Formula & Case & Theory & Remark & Result \\
\hline
a-Ga-Zn-O (cation ratio Ga:Zn = 1:2) & metal with the most spin at an O vacancy holding one H (charge 0; with one electron trapped on metals) & r²SCAN & not checked against measurements; a learned potential made the glass; this method's Ga and In couplings were 30 to 70% too small in two measured radicals; the isotropic part lacks core polarization; such forms are almost never the stable ones; some sites may ionize in a larger cell & isotropic ⁶⁹Ga hyperfine coupling (mean over 8 sites where that is Ga) 2060 MHz; isotropic ⁶⁹Ga hyperfine coupling (lowest of 8 sites where that is Ga) 1049 MHz; isotropic ⁶⁹Ga hyperfine coupling (highest of 8 sites where that is Ga) 3141 MHz; scatter (1σ) of the isotropic ⁶⁹Ga hyperfine coupling (over 8 sites where that is Ga) 722 MHz \\
amorphous In-Ga-Zn oxide (In:Ga:Zn = 1:3:2) & Ga atom (neighbours O at 1.82, 1.84 and 1.89 Å; nearest metal Ga at 2.88 Å; 1.65 Å from the defect) with the most spin in its sphere at an O vacancy (charge +1; the missing O was bonded to 1 In and 3 Ga; nearest metals Ga at 1.6 Å, Ga at 1.8 Å, Ga at 2.3 Å, In at 2.4 Å and Ga at 3.2 Å) & r²SCAN & not checked against measurements; a learned potential made the glass; this method's Ga and In couplings were 30 to 70% too small in two measured radicals; the isotropic part lacks core polarization; this form is never the stable one in HSE06 & ⁶⁹Ga Fermi-contact hyperfine constant 677 MHz; principal ⁶⁹Ga hyperfine coupling constant of smallest magnitude 625 MHz; ⁶⁹Ga hyperfine principal value (intermediate in magnitude) 634 MHz; principal value of A(⁶⁹Ga) with the largest magnitude 774 MHz \\
a-In-Ga-O (cation ratio In:Ga = 1:5) & Ga atom (neighbours O at 1.84, 1.88, 1.89, 2.00 and 2.24 Å; nearest metal Ga at 2.92 Å; 2.05 Å from the defect) at an O vacancy (charge +1; the missing O was bonded to 2 In and 2 Ga; nearest metals Ga at 2.1 Å, In at 2.2 Å, In at 2.2 Å, Ga at 2.6 Å and Ga at 3.1 Å) & r²SCAN & not checked against measurements; a learned potential made the glass; this method's Ga and In couplings were 30 to 70% too small in two measured radicals; the isotropic part lacks core polarization; this form is never the stable one in HSE06 & ⁶⁹Ga Fermi-contact hyperfine constant 102 MHz; principal ⁶⁹Ga hyperfine coupling constant of smallest magnitude 94.0 MHz; ⁶⁹Ga hyperfine principal value (intermediate in magnitude) 96.0 MHz; principal value of A(⁶⁹Ga) with the largest magnitude 116 MHz \\
amorphous Ga$_{2}$O$_{3}$ & Ga atom (neighbours O at 1.78, 1.88 and 1.93 Å; nearest metal Ga at 2.97 Å; 1.7 Å from the defect) with the most spin in its sphere at an O vacancy (charge +1; the missing O was bonded to 4 Ga; nearest metals Ga at 1.7 Å, Ga at 2.1 Å, Ga at 2.2 Å, Ga at 2.3 Å and Ga at 3.3 Å) & LAK on r²SCAN geometries & not checked against measurements; a learned potential made the glass; the isotropic part lacks core polarization; this form is never the stable one in HSE06 & ⁶⁹Ga Fermi-contact hyperfine constant 2763 MHz; principal ⁶⁹Ga hyperfine coupling constant of smallest magnitude 2680 MHz; ⁶⁹Ga hyperfine principal value (intermediate in magnitude) 2681 MHz; principal value of A(⁶⁹Ga) with the largest magnitude 2928 MHz \\
a-Ga-Zn-O (cation ratio Ga:Zn = 1:1) & Ga atom (neighbours O at 1.83, 1.84 and 1.91 Å; H at 1.73 Å; nearest metal Zn at 2.76 Å; 1.73 Å from the defect) at an O vacancy holding one H (charge 0; as H on metal; the missing O was bonded to 2 Ga and 1 Zn; nearest metals Ga at 1.8 Å, Ga at 2.0 Å, Zn at 2.4 Å, Ga at 3.6 Å and Ga at 3.7 Å) & LAK on r²SCAN geometries & not checked against measurements; a learned potential made the glass; the isotropic part lacks core polarization; this form is never the stable one in HSE06 & ⁶⁹Ga Fermi-contact hyperfine constant 69.0 MHz; principal ⁶⁹Ga hyperfine coupling constant of smallest magnitude 44.0 MHz; ⁶⁹Ga hyperfine principal value (intermediate in magnitude) 46.0 MHz; principal value of A(⁶⁹Ga) with the largest magnitude 117 MHz \\
amorphous InGaZnO4 & Ga atom (neighbours O at 1.81, 1.84, 1.86 and 1.91 Å; nearest metal Zn at 3.10 Å; 2.97 Å from the defect) at interstitial H (charge 0; as H on metal; nearest metals Zn at 1.6 Å, In at 2.0 Å, Zn at 2.5 Å, Zn at 2.7 Å and Ga at 3.0 Å) & r²SCAN & a learned potential made the glass; the structure isn't a minimum in HSE06; this method's Ga and In couplings were 30 to 70% too small in two measured radicals; the isotropic part lacks core polarization; this form is never the stable one in HSE06 & ⁶⁹Ga Fermi-contact hyperfine constant -24.2 MHz; principal ⁶⁹Ga hyperfine coupling constant of smallest magnitude -23.3 MHz; ⁶⁹Ga hyperfine principal value (intermediate in magnitude) -24.4 MHz; principal value of A(⁶⁹Ga) with the largest magnitude -25.0 MHz \\
a-Ga-Zn-O (cation ratio Ga:Zn = 5:1) & Ga atom (neighbours O at 1.79, 1.84, 1.87 and 1.87 Å; nearest metal Zn at 3.02 Å; 4.48 Å from the defect) at an O vacancy (charge +1; the missing O was bonded to 3 Ga; nearest metals Ga at 1.6 Å, Ga at 2.3 Å, Ga at 2.5 Å, Ga at 2.9 Å and Ga at 3.3 Å) & HSE06 on r²SCAN geometries & not checked against measurements; a learned potential made the glass; it may ionize in a larger cell; this method's Ga and In couplings were 30 to 70% too small in two measured radicals; the isotropic part lacks core polarization; this form is never the stable one in HSE06 & ⁶⁹Ga Fermi-contact hyperfine constant 86.0 MHz; principal ⁶⁹Ga hyperfine coupling constant of smallest magnitude 83.0 MHz; ⁶⁹Ga hyperfine principal value (intermediate in magnitude) 83.0 MHz; principal value of A(⁶⁹Ga) with the largest magnitude 91.0 MHz \\
amorphous InGaZnO_x (In/Ga/Zn molar ratio 1/4/1) & Ga atom (neighbours O at 1.87, 1.94, 1.94, 1.97, 2.14 and 2.32 Å; nearest metal Ga at 2.90 Å; 4.03 Å from the defect) at interstitial H (charge 0; as a hydroxyl; nearest metals Ga at 2.1 Å, Ga at 2.4 Å, Zn at 2.4 Å, Ga at 2.6 Å and Ga at 3.3 Å) & HSE06 on r²SCAN geometries & not checked against measurements; a learned potential made the glass; it may ionize in a larger cell; this method's Ga and In couplings were 30 to 70% too small in two measured radicals; the isotropic part lacks core polarization; this form is never the stable one in HSE06 & ⁶⁹Ga Fermi-contact hyperfine constant 64.6 MHz; principal ⁶⁹Ga hyperfine coupling constant of smallest magnitude 62.9 MHz; ⁶⁹Ga hyperfine principal value (intermediate in magnitude) 63.2 MHz; principal value of A(⁶⁹Ga) with the largest magnitude 67.8 MHz \\
amorphous InGaZnO_x (In/Ga/Zn molar ratio 1/2/1) & Ga atom (neighbours O at 1.87, 1.87, 1.90, 1.92 and 2.17 Å; nearest metal Zn at 3.08 Å; 4.19 Å from the defect) at an O vacancy (charge +1; the missing O was bonded to 3 Ga; nearest metals Ga at 1.7 Å, Ga at 2.7 Å, Ga at 3.2 Å, Zn at 3.3 Å and Zn at 3.4 Å) & HSE06 on r²SCAN geometries & not checked against measurements; a learned potential made the glass; this method's Ga and In couplings were 30 to 70% too small in two measured radicals; the isotropic part lacks core polarization; this form is never the stable one in HSE06 & ⁶⁹Ga Fermi-contact hyperfine constant 58.2 MHz; principal ⁶⁹Ga hyperfine coupling constant of smallest magnitude 56.9 MHz; ⁶⁹Ga hyperfine principal value (intermediate in magnitude) 57.8 MHz; principal value of A(⁶⁹Ga) with the largest magnitude 59.9 MHz \\
a-Ga-Zn-O (cation ratio Ga:Zn = 2:1) & Ga atom (neighbours O at 1.80, 1.82, 1.87 and 1.91 Å; nearest metal Ga at 3.20 Å; 4.25 Å from the defect) at an O vacancy (charge +1; the missing O was bonded to 2 Ga and 1 Zn; nearest metals Zn at 1.9 Å, Ga at 1.9 Å, Ga at 2.5 Å, Ga at 3.1 Å and Ga at 3.2 Å) & r²SCAN & not checked against measurements; a learned potential made the glass; this method's Ga and In couplings were 30 to 70% too small in two measured radicals; the isotropic part lacks core polarization; this form is never the stable one in HSE06 & ⁶⁹Ga Fermi-contact hyperfine constant 61.0 MHz; principal ⁶⁹Ga hyperfine coupling constant of smallest magnitude 57.5 MHz; ⁶⁹Ga hyperfine principal value (intermediate in magnitude) 57.8 MHz; principal value of A(⁶⁹Ga) with the largest magnitude 67.8 MHz \\
amorphous InGaZnO_x (In/Ga/Zn molar ratio 1/3/6) & Ga atom (neighbours O at 1.85, 1.86 and 1.86 Å; nearest metal Zn at 2.72 Å; 1.78 Å from the defect) with the most spin in its sphere at an O vacancy (charge +1; the missing O was bonded to 1 Ga and 2 Zn; nearest metals Zn at 1.6 Å, Ga at 1.8 Å, Zn at 2.4 Å, Zn at 2.6 Å and Ga at 2.8 Å) & r²SCAN & not checked against measurements; a learned potential made the glass; this method's Ga and In couplings were 30 to 70% too small in two measured radicals; the isotropic part lacks core polarization; this form is never the stable one in HSE06 & ⁶⁹Ga Fermi-contact hyperfine constant 1668 MHz; principal ⁶⁹Ga hyperfine coupling constant of smallest magnitude 1597 MHz; ⁶⁹Ga hyperfine principal value (intermediate in magnitude) 1597 MHz; principal value of A(⁶⁹Ga) with the largest magnitude 1810 MHz \\